Calculated properties

Compound & Symmetry & Functional & Remark & Result \\
\hline
tetragonal LaMn$_2$Ga$_2$ & I4/mmm & DFT (PBEsol) & not the ground state & incompressibility 85 GPa \\
cubic CoFe$_7$ & Fm$\bar{3}$m & r2SCAN meta-GGA & doubtful & mean atomic volume 11.9 Å³ per atom \\